Simulation summary

trigonal Ge3W4S11 [P-3]
functional: r2SCAN+rVV10
VB1–VB2 splitting at the VBM: 0.70 eV
minimum splitting between the top two valence bands near the VBM: 0.43 eV
absolute VBM offset between spin channels: 0.00 eV